DFT results

Q: What does DFT-PBE give for tetragonal NbScSi4 (space group I4/mmm, No. 139)?
A: The volume per atom is 17.6 Å³/atom.

Task: estimate the MACE-MPA-0 (machine-learned potential) result for rhombohedral ordered Na0.5Li0.5NbSe3 (space group R32, No. 155) (at 3 GPa).
Answer: volume per atom 22.9 Å³/atom